Computed values

RPBE//rev-vdW-DF2 run on reaction Ir(Me-amd)(CO)2* + O* → Ir(Me-amd)(CO)* + CO2* on Ir(111) precovered with 7.4 O per nm², 1.61 nm² cell, Me-amd: N,N'-dimethylacetamidinate (remark: the barrier may be too high, as the path starts above the reactants' lowest state; the barrier may be too low, as DFT didn't follow the whole path; DFT didn't follow the whole path) finished: E_act vs. separately adsorbed reactants = 1.50 eV